Computed values

1. clean Al(111), ordered monolayer of the alcohol C12H26O (R-OH → RO* + ½ H2, R = dodecyl), molecules packed at 4.15 per nm², 2 to a cell: BEEF-vdW on rev-vdW-DF2 geometries (remark: not checked against measurements; a thicker slab binds a little more weakly) ΔE_rxn per molecule (vs uncoated surface + gas, negative if favourable) -1.83 eV
2. one bromine atom introduced into the amorphous Ta36Si14N50 structure, in one cell, at the highest saddle of the easiest endless path, with nearby atoms Si 2.23, Si 2.27, Ta 2.72, Ta 2.88, Ta 3.35, Ta 3.38, Ta 3.40 Å away, without zero-point energy: r2SCAN meta-GGA (remark: not checked against measurements; one hop may have a higher saddle; an unconverged hop may be higher; for H in metallic glasses such barriers are mostly above the measured ones; a learned potential made the glass) permeation activation energy (per atom, referenced to gas-phase Br2) 3.91 eV
3. bare Mo(110), band of the antisymmetric Mo-C stretch of C bonded to three Mo, O and W (the 2nd highest in wavenumber of 3 such; one mode per cell) at the reacting site after the step W(CO)6 → W(CO)5* + CO*, 1.1 nm² cell: DFT (PBEsol) (remark: not checked against measurements; the product may have lower forms) out-of-plane IR intensity per cell 0.3 km/mol
4. amorphous Ga-Zn oxide (Ga:Zn = 5:1), O atom (bonded to 1 Ga and 2 Zn; 3.06 Å from the defect) at an O vacancy holding one H (charge -1; as H on metal; the missing O was bonded to 3 Ga and 1 Zn; nearest metals Ga at 1.6 Å, Ga at 1.7 Å, Ga at 2.3 Å, Zn at 2.6 Å and Ga at 3.4 Å): HSE06 on r2SCAN geometries (remark: such values missed their lab check; a learned potential made the glass; metals trap two of the electrons) nuclear quadrupole coupling constant C_Q of ¹⁷O 5.21 MHz
5. baddeleyite (ZrO2), complex of a Cl-on-O substitution and the H interstitial (Cl_O–H_i), charge -1, spin 1/2, on the O site with 3 Zr at a mean 2.09 Å, about C1 symmetry, nucleus: Zr with 7 O at 2.05 to 2.28 Å, 3.17 Å from the atom with the most spin: PBEsol on HSE06 geometries (remark: hardly checked against measurements for such a metal; the orbital term is left out, and may be large; the isotropic part lacks core polarization) b(⁹¹Zr) (axial hf coupling, A∥ = a + 2b) -4.78 MHz
6. In-Ga-O in the amorphous phase (In:Ga at. ratio 3:1), In atom (bonded to 6 O; 3.43 Å from the defect) at an O vacancy holding one H (charge +1; as H on metal; the missing O was bonded to 3 In and 1 Ga; nearest metals Ga at 1.8 Å, In at 2.2 Å, In at 2.3 Å, In at 2.8 Å and Ga at 3.4 Å): r2SCAN meta-GGA (remark: such values missed their lab check, which had only other elements; a learned potential made the glass; the sign means little, as η is near 1) QCC C_Q for In-115 -188 MHz, asymmetry parameter of the nuclear quadrupole interaction 0.92
7. Ge–Ge bond cleavage in Ge(OH)3-GeH3 (Ge cluster model) by H2O, assisted by NH3, in aqueous solution, 3 extra explicit H2O, [etchant] = 1 M, associative pathway: ωB97M-V/C-PCM//B3LYP-D4 (remark: this method missed its lab check; ωB97M-V's barriers for Ge and SiGe are far above those from measured etch rates) ΔG‡(25 °C, largest rise from reactants or any earlier minimum) 102.8 kJ mol⁻¹, log10 of the Eyring rate constant per bond (s⁻¹) at 25 °C and 1 M etchant -5.2
8. reaction NiCl2(a) + H(a) → NiCl(a) + HCl(a) on Ni/Si-terminated (010) NiSi (axis setting b < a < c): r2SCAN+rVV10//rev-vdW-DF2 (remark: this method puts whole depositions too far uphill) ΔrE for separately adsorbed species 1.21 eV
9. amorphous oxide with a metal composition of In:Ga:Zn = 5:1:3, Zn atom (bonded to 4 O; 3.59 Å from the defect) at an O vacancy with one H 3.0 Å away (charge -1; as H on metal; the missing O was bonded to 1 Ga and 2 Zn; the metals nearest to the vacant site are Ga at 1.6 Å, Zn at 1.7 Å, Zn at 2.0 Å, Zn at 3.0 Å and Zn at 3.2 Å): r2SCAN meta-GGA (remark: not checked against measurements; a learned potential made the glass; it may ionize in a larger cell; metals trap two of the electrons, and in HSE06 such forms are almost never as stable as charge +1; without the cell's charged background, about 0.2 eV higher per unit of positive charge; with the core hole its sign may differ) Zn 1s binding energy shift in the initial-state approximation, relative to the Zn mean in the pristine film -0.29 eV, Zn 1s binding energy shift without final-state effects, relative to the same atom in the absence of the defect -0.14 eV
10. regular Si atom (as a self-trapping site) near the interface of HfO2/SiO2 on Si0.75Ge0.25(001) strained to Si, 2.4 Å into the amorphous SiO2 from interface 4, the lower (001) face of Si0.75Ge0.25 against SiO2, at a site bonded to 4 O: TASK (remark: one site in one model; shallow levels aren't counted) stable charge from the valence band maximum to the conduction band minimum of Si0.75Ge0.25 0.00 e
11. gas-phase ion-pair formation e⁻ + Ti(NCO)(NMe2)3 → Ti(NCO)(NMe2)2⁻ + NMe2⁺ (rearranged) + e⁻: r2SCAN-D4//ωB97X-D3(BJ) (remark: not checked against measurements) 0 K thermochemical limit for the reaction 8.82 eV
12. reaction Zr(CH3O)(MeCp)2(CH3)* → Zr(CH3O)(MeCp)2(CH2)* + H* on Si-terminated ZrSi2(021) (axes c < a < b): RPBE//rev-vdW-DF2 (remark: this method puts whole depositions too far uphill) ΔrE for separately adsorbed species -0.50 eV
13. O-site F dopant in amorphous InGaZnO (In/Ga/Zn = 1/3/2), O site originally coordinated by Ga (1.89 Å) and three Zn (1.99, 1.99, 2.00 Å), EF at the CBM, referenced to ½F2 and ½O2: HSE06 hybrid DFT (remark: a learned potential made the glass; not checked against measurements; one site in one model) formation energy of the defect in the +1 charge state -0.69 eV
14. TaN in #189, silver impurity atoms dissolved, rich limits from the elemental reference phases or the onset of spontaneous vacancy formation, neglecting secondary compound phases: RPBE on r2SCAN geometries (remark: not checked against measurements; may not be converged with the cell's size; this route is in doubt) equilibrium interstitial diffusion activation energy Q in the Ta-rich limit, measured from its lowest-energy site 8.13 eV, equilibrium interstitial diffusion activation energy Q in the N-rich limit, measured from its lowest-energy site 10.09 eV
15. dissociation of adsorbed SiF into adsorbed F and Si on Pt(111): harmonic transition-state theory on r2SCAN+rVV10//rev-vdW-DF2 (remark: the same calculation in rev-vdW-DF2 missed its lab check on barriers; the saddle has no imaginary mode on a rigid slab) log₁₀ of the forward rate constant kf (s⁻¹) at 200 °C -14.3, log₁₀ of the forward rate constant kf (s⁻¹) at 300 °C -9.5, log₁₀ of the forward rate constant kf (s⁻¹) at 400 °C -6.2, log10 of the reverse rate constant in s⁻¹ at 300 °C, per site at unit coverages 12.6
16. In2O3 (cubic, Ia-3) with a substitutional S content of 4.8×10²⁰/cm³ (1.04% of O lattice sites), periodic neutral impurities, r2SCAN lattice of the undoped host, spin-orbit coupling neglected: TASK on r2SCAN geometries (remark: not checked against measurements) computed ⟨E⟩ − E_VBM of the S p gap level 0.43 eV, computed minimum energy of the S p in-gap band above the VBM 0.42 eV, computed sulfur p gap-level top above the VBM 0.44 eV, in-gap S p-level filling 100 %, S site projection of the S p impurity level in the gap 25 %
17. wurtzite ZnO, Te-on-O substitution (Te_O), total magnetic moment 0 μB for q = +2 and 1 μB for q = +1: HISS (remark: a lower electronic state was found; such values missed their lab check) reorganization energy in charge state +2, from the optimized geometry of charge state +1 1.65 eV, reorganization energy in charge state +1, from the optimized geometry of charge state +2 2.12 eV
18. extra H atom at an interstitial site near the amorphous La2O3/amorphous HfO2 interface, 5.3 Å into the amorphous La2O3 layer from interface #2, charge-+1 geometry bonded to 1 La + 1 O, charge--1 geometry bonded to 3 La, EF at a-La2O3 VBM, against the H2 molecule: r2SCAN meta-GGA (remark: one site in one model; includes a wider rearrangement of the stack; not checked against measurements) formation energy, charge state -1 2.12 eV
19. Al_Ti in a-Ti42Si8N50, average over sites: PBEsol on r2SCAN geometries (remark: not checked against measurements; a learned potential made the glass; only 2 sites gave a value; sites were chosen for an easy hop of the host's atom) defect-pair binding energy with a neighbouring V_Ti (positive: attractive, negative: repulsive) 0.19 eV
20. bare TiN(100), surface Ti atom (bonded to H and 5 N; 0.1 Å above the adsorbate-free surface's top heavy atom) beside reacted HI (split into I (on Ti) and H (on Ti)), coverage 0.86 per nm²: r2SCAN on r2SCAN+rVV10 geometries (remark: other products may be lower) Bader effective charge of titanium in the ground state 1.89 e, Bader charge of Ti with the core hole (hole charge included) 1.50 e
21. wurtzite AlN in P63mc, Fe on Al's site, net spin 5 μB at charge 0 and 4 μB at charge -1: DD-r2SCAN (remark: such values missed their lab check) emission FWHM at 0 K for electron capture in charge state 0 0.60 eV, photoluminescence linewidth at 0 K for recombination of a valence-band hole with the defect in charge state -1 0.60 eV
22. HfO2 in #29, complex of a F-on-O substitution and a Ti-on-Hf substitution (F_O–Ti_Hf), charge 0, spin 1/2, on the O site with 3 Hf at a mean 2.10 Å, about C1 symmetry, nucleus: Hf with 7 O at 2.04 to 2.23 Å, 3.33 Å from the atom with the most spin: PBEsol on HSE06 geometries (remark: the electron may be partly the host's own) integrated spin magnetization in the atom's Voronoi volume 0.007 electrons
23. gas-phase insertion reaction of GeH2 with GeCl4 giving GeH2ClGeCl3: ωB97X-D3(BJ) entropy change from separated reactants to the transition state on the singlet potential energy surface at 298 K and 1 bar -147.1 J/(mol K), zero-point energy correction to the activation enthalpy from separated reactants (singlet pathway) 8.2 kJ mol⁻¹
24. low-cristobalite SiO2(101) (single-silanol coverage: 4.9 nm⁻²), band of the bend of CH bonded to two C and Hf (the 4th highest in wavenumber of 5 such; 2 modes per cell) at the reacting site before the step O-Hf(C5H5)(OH)2* + H2O → O-Hf(OH)3* + CpH (earlier: HfCp(NMe2)3 binds at O-H and loses NMe2 as HNMe2, then H2O replaces the grafted group's NMe2 with OH, releasing HNMe2 (twice)), simulation cell of 1.6 nm²: DFT (PBEsol) (remark: not checked against measurements; rough, from few k-points) IIR per cell (in-plane, x + y) 32 km/mol